{"compound": "ZrTaSi2", "space_group": "R-3m, rhombohedral", "system": "(0001)-plane biaxial strain: -1%", "method": "MACE-MPA-0 (machine-learned potential)", "softest optical mode frequency at q = 0 (negative if unstable) [cm^-1]": 134.3}
{"compound": "GaAlP2", "space_group": "P-4m2", "system": "+1.5% uniaxial strain along [100]", "method": "GGA-PBEsol", "softest optical mode frequency at q = 0 (negative if unstable) [cm^-1]": 117.8, "one-third of the trace of the high-frequency dielectric tensor": 9.507}
{"compound": "Ta3Hf2C5", "space_group": "C2/m, monoclinic", "method": "PET-MAD-S 1.6 (machine-learned potential)", "softest optical mode frequency at q = 0 (negative if unstable) [cm^-1]": 98.09}
{"compound": "WTi", "space_group": "Cmmm, orthorhombic", "system": "(001)-plane biaxial strain: +1%", "method": "EAM (force field)", "softest optical mode frequency at q = 0 (negative if unstable) [cm^-1]": 98.11}
{"compound": "InGa2Sb3", "space_group": "Cmc21", "method": "SevenNet-l3i5 (machine-learned potential)", "softest optical mode frequency at q = 0 (negative if unstable) [cm^-1]": 38.42}
{"compound": "SiGe3C4", "space_group": "P-43m", "system": "-1.5% biaxial strain in the (111) plane", "method": "GGA-PBEsol", "softest optical mode frequency at q = 0 (negative if unstable) [cm^-1]": 211.1, "one-third of the trace of the high-frequency dielectric tensor": 7.666, "polarization-averaged long-wavelength refractive index": 2.769}
{"compound": "Pt4Ge3Si3", "space_group": "P-6m2, hexagonal", "method": "PET-MAD-S 1.6 (machine-learned potential)", "softest optical mode frequency at q = 0 (negative if unstable) [cm^-1]": 16.23}
{"compound": "B2 ZnY", "system": "(111) in-plane biaxial strain of +2%, no out-of-plane cell relaxation", "method": "r²SCAN", "softest optical mode frequency at q = 0 (negative if unstable) [cm^-1]": 132.7}